| Crystal | System | Method | Remark | Result |
|---|---|---|---|---|
| clean Mo(110) | Cl atom (in Cl3Ti; bonded to Ti, and to 2 Mo of the surface; Cl-Ti 2.48 Å, Cl-surface Mo 2.61 Å) of the adsorbed product of the step TiCl4 → TiCl3* + Cl*, coverage = 0.89/nm2 | RPBE ΔSCF on r2SCAN+rVV10 geometries | not checked against measurements; the product may have lower forms | core-level Cl 2p3/2 binding-energy shift (relative to Cl bonded to Ti in gaseous TiCl4, after adding the adsorbate-free surface's work function) -1.82 eV |
| β-Si3N4(0001) with 6.0 NH2 and 6.0 NH per nm² | Cl atom (bonded to Al; accepting an H bond from N; one of 2 alike) of intact adsorbed AlMeCl2, coverage 0.67 per nm² | PBEsol ΔSCF on r2SCAN+rVV10 geometries | not checked against measurements | core-level Cl 2p3/2 binding-energy shift (relative to Cl bonded to Al in gaseous AlMeCl2) -2.98 eV |
| F/a-SiO₂ at 4.1 F atoms nm⁻² | Cl atom (in CH3AlCl; bonded to Al) of reacted AlMe2Cl (split into CH3AlCl (on O) and CH3 (on Si)), coverage = 0.69/nm2 | r2SCAN ΔSCF on r2SCAN+rVV10 geometries | not checked against measurements; one small patch, and a learned potential made the glass; the surface is metastable, as it has a lower form; other products may be lower | core-level Cl 2p3/2 binding-energy shift (relative to Cl bonded to Al in gaseous AlMe2Cl) -0.48 eV; initial-state part of the Cl 2p3/2 shift (relative to Cl bonded to Al in gaseous AlMe2Cl) 0.26 eV; final-state (screening) part of the Cl 2p3/2 shift (relative to Cl bonded to Al in gaseous AlMe2Cl) -0.74 eV |
| hydroxyl-covered (0001) face of alpha-Al₂O₃ bearing 15.3 bridged OH groups per square nanometre | Cl atom (bonded to Zr; accepting an H bond from O; one of 4 alike) of intact adsorbed ZrCl4, coverage = 0.73/nm2 | PBEsol ΔSCF on r2SCAN+rVV10 geometries | not checked against measurements | core-level Cl 2p3/2 binding-energy shift (relative to Cl bonded to Zr in gaseous ZrCl4) -3.84 eV |
| Ir(111)-(2×2) with 0.25 ML of O in fcc sites | Cl atom (bonded to Cl, and to Ir of the surface) of intact adsorbed Cl2, coverage = 0.98/nm2 | RPBE ΔSCF on r2SCAN+rVV10 geometries | not checked against measurements; at best metastable, as a reacted form is lower | core-level Cl 2p3/2 binding-energy shift (relative to Cl bonded to Cl in gaseous Cl2, after adding the adsorbate-free surface's work function) -4.04 eV |
| clean Ru(0001) | Cl atom (bonded to 3 Ru of the surface) of the adsorbed product of the step HfCl4 → HfCl3* + Cl*, coverage = 0.99/nm2 | RPBE ΔSCF on r2SCAN+rVV10 geometries | not checked against measurements; the product may have lower forms | core-level Cl 2p3/2 binding-energy shift (relative to Cl bonded to Hf in gaseous HfCl4, after adding the adsorbate-free surface's work function) -2.24 eV |
| clean Si-Co-Si trilayer-terminated CoSi₂(111) | Cl atom (bonded to Si and Co of the surface; one of 2 alike) of reacted SOCl2 (split into OS (on Co and Si) and 2 × Cl (on Co and Si)), coverage = 0.91/nm2 | r2SCAN ΔSCF on r2SCAN+rVV10 geometries | not checked against measurements; other products may be lower | core-level Cl 2p3/2 binding-energy shift (relative to Cl bonded to S in gaseous SOCl2, after adding the adsorbate-free surface's work function) -2.39 eV; initial-state part of the Cl 2p3/2 shift (relative to Cl bonded to S in gaseous SOCl2, after adding the adsorbate-free surface's work function) 0.27 eV; final-state (screening) part of the Cl 2p3/2 shift (relative to Cl bonded to S in gaseous SOCl2, after adding the adsorbate-free surface's work function) -2.66 eV |
| pristine p(2×2)-reconstructed Si(100) with buckled dimers | Cl atom (in Cl2Hf; bonded to Hf; one of 2 alike) of reacted HfCl4 (split into Cl2Hf (on Si) and 2 × Cl (on Si)), coverage = 0.85/nm2 | HSE06 ΔSCF on r2SCAN+rVV10 geometries | not checked against measurements; other products may be lower | core-level Cl 2p3/2 binding-energy shift (relative to Cl bonded to Hf in gaseous HfCl4) -2.06 eV |